We ran SCAN on orthorhombic SiI2F2 (Fmm2) and found that its density ρ is 3.33 g/cc.

We ran r²SCAN on rhombohedral CrB2 (R-3m) and found that its density ρ is 5.25 g/cc, its energy above the convex hull of competing phases is 28 meV atom⁻¹, its cohesive energy (E_coh) is 5.61 eV/atom and its density of states at the Fermi level is 0.30 per eV per atom. In experiments on CrB2 (AlB2 type, P6/mmm), the density is 5.16 g/cm³ (X-ray).

When monoclinic BaB3C2N (C2/c) is calculated with r²SCAN, the density ρ is 3.68 g/cc, the energy above the convex hull of competing phases is 7 meV atom⁻¹, the cohesive energy (E_coh) is 6.45 eV/atom and the density of states at the Fermi level is 0.02 per eV per atom.

When rhombohedral ZnAl3O5 (R-3m) is calculated with r²SCAN, the density ρ is 4.19 g/cc, the energy above the convex hull of competing phases is 99 meV atom⁻¹, the cohesive energy (E_coh) is 5.80 eV/atom and the density of states at the Fermi level is 0.05 per eV per atom.

When Sr3NiZn2Sb4 (Pma2) is calculated with r²SCAN, the density ρ is 5.72 g/cc, the energy above the convex hull of competing phases is 76 meV atom⁻¹, the cohesive energy (E_coh) is 3.07 eV/atom and the density of states at the Fermi level is 0.24 per eV per atom.

We ran r²SCAN on monoclinic AgPt2S3 (C2/m) and found that its density ρ is 8.72 g/cc and its energy above the convex hull of competing phases is 18 meV atom⁻¹.

We ran r2SCAN+rVV10 on rhombohedral K3CaY3Te7 (R3m) and found that its density ρ is 4.50 g/cc, its energy above the convex hull of competing phases is 31 meV atom⁻¹ and its cohesive energy (E_coh) is 4.21 eV/atom.

When monoclinic LiMgGe3N5 (P2_1/c) (spin-restricted) is calculated with r²SCAN, the density ρ is 4.70 g/cc and the cohesive energy (E_coh) is 4.41 eV/atom.

We ran r2SCAN+rVV10 on Al2Se3 (P3m1) and found that its density ρ is 4.21 g/cc and its cohesive energy (E_coh) is 4.09 eV/atom. As measured, Al2Se3 (phase not stated) has a cohesive energy of 3.93 eV per atom (heats of formation). As measured, Al2Se3 (α) has a density of 3.91 g/cm³.

We ran r²SCAN on triclinic K4PbO4 (P-1) and found that its density ρ is 3.79 g/cc, its energy above the convex hull of competing phases is -62 meV atom⁻¹ and its cohesive energy (E_coh) is 3.36 eV/atom.

We ran r²SCAN on Sr2VO4F (Pna21) and found that its density ρ is 4.12 g/cc, its energy above the convex hull of competing phases is 63 meV atom⁻¹ and its cohesive energy (E_coh) is 5.86 eV/atom.

When orthorhombic Cu2PdGeO5 (Pmma) is calculated with r²SCAN, the density ρ is 5.55 g/cc, the energy above the convex hull of competing phases is 91 meV atom⁻¹ and the cohesive energy (E_coh) is 4.33 eV/atom.

We ran r²SCAN on tetragonal W4Ge3 (P4/nmm) and found that its density ρ is 14.81 g/cc, its energy above the convex hull of competing phases is 96 meV atom⁻¹, its cohesive energy (E_coh) is 6.12 eV/atom and its density of states at the Fermi level is 0.21 per eV per atom.

We ran r2SCAN+rVV10 on RhSb (Pnma) (no spin) and found that its density ρ is 10.14 g/cc, its cohesive energy (E_coh) is 4.84 eV/atom and its density of states at the Fermi level is 0.359 per eV per atom. When RhSb (Pnma) is measured, the density is 10.27 g/cm³ (X-ray density).

When monoclinic Ge2MoS7 (P2_1/m) is calculated with r2SCAN+rVV10, the density ρ is 3.92 g/cc, the energy above the convex hull of competing phases is 170 meV atom⁻¹, the cohesive energy (E_coh) is 3.93 eV/atom and the density of states at the Fermi level is 0.17 per eV per atom.

When ScReAs3 (Pnma) (no spin) is calculated with r2SCAN+rVV10, the density ρ is 8.39 g/cc, the cohesive energy (E_coh) is 4.76 eV/atom and the density of states at the Fermi level is 0.295 per eV per atom.

When orthorhombic Cu2Mn3Te4 (Pbcn) is calculated with r²SCAN, the density ρ is 6.42 g/cc and the cohesive energy (E_coh) is 3.29 eV/atom.

When trigonal CoGaSe3 (P3m1) is calculated with r2SCAN+rVV10, the density ρ is 5.98 g/cc, the energy above the convex hull of competing phases is 121 meV atom⁻¹, the cohesive energy (E_coh) is 3.63 eV/atom and the density of states at the Fermi level is 0.47 per eV per atom.

When Fe3Co2 (R-3m) is calculated with r²SCAN, the density ρ is 8.32 g/cc, the energy above the convex hull of competing phases is 3 meV atom⁻¹, the cohesive energy (E_coh) is 4.88 eV/atom and the density of states at the Fermi level is 0.17 per eV per atom.

When hexagonal Ti2Co12P7 (P-6) is calculated with r²SCAN, the density ρ is 7.29 g/cc, the energy above the convex hull of competing phases is -5 meV atom⁻¹, the cohesive energy (E_coh) is 4.93 eV/atom and the density of states at the Fermi level is 0.40 per eV per atom.

We ran r²SCAN on cubic MnIr7 (Fm-3m) and found that its density ρ is 20.61 g/cc and its cohesive energy (E_coh) is 6.78 eV/atom.

When monoclinic Ba11Fe6O8(AsO4)8 (C2/m) is calculated with r2SCAN+U, the density ρ is 4.86 g/cc.

When monoclinic Au2ZrOSe4 (P2_1/m) is calculated with r2SCAN+rVV10, the density ρ is 7.40 g/cc, the energy above the convex hull of competing phases is 91 meV atom⁻¹, the cohesive energy (E_coh) is 4.38 eV/atom and the density of states at the Fermi level is 0.08 per eV per atom.

We ran r²SCAN on monoclinic LaCuZrN2 (P2_1/m) (spin-restricted) and found that its density ρ is 7.24 g/cc, its cohesive energy (E_coh) is 5.95 eV/atom and its density of states at the Fermi level is 0.236 per eV per atom.